Computed values

Compound  System  Functional  Remark  log10 of the elementary-step rate per free surface site in s⁻¹ from the gas at p = 1 Torr and T = 25 °C  log10 of the elementary-step rate per free surface site in s⁻¹ from the gas at p = 1 Torr and T = 250 °C  log10 of the elementary-step rate per free surface site in s⁻¹ from the gas at p = 1 Torr and T = 600 °C  log₁₀ of the surface reaction rate constant k (s⁻¹) from the adsorbed state at 25 °C  log₁₀ of the surface reaction rate constant k (s⁻¹) from the adsorbed state at 250 °C
(2×1)-reconstructed Si(100) surface with each dimer atom capped by a single Cl  etch step (*Si)2(*SiCl)SiCl + CF3(g) → (*Si)2SiCl(CF3) + *SiCl• (CF3• breaking the Si-Si dimer bond), 1.18 nm² surface cell  transition-state theory on r2SCAN+rVV10  this method missed its lab check on barriers; a lower path may exist; semilocal DFT tends to lower or remove radicals' barriers  -9.3  -4.7  -2.0  -1.7  3.7